Calculated properties

Formula	Symmetry	System	Functional	Remark	Result
monoclinic Ti2Hf3S2Se8	C2/m, monoclinic	-	rVV10	-	DOS within ~0.4 eV of E_F 0.243 states/eV per atom
PdPtTe3Se	-	atomically thin sheet	HISS+SOC	doubtful	E_vac − E_F 5.3 eV
trigonal TaSi2	P3_212, trigonal	Cu substituting for Ta (Cu_Ta), sublattice concentration 1/9	DFT (LDA)	doubtful: it includes the strain energy of another functional's geometry	energy of substitution 3.2 eV
tetragonal MgCaF4	I4_1md, tetragonal	-	hybrid DFT (HSE06)	-	bulk modulus B_0 78 GPa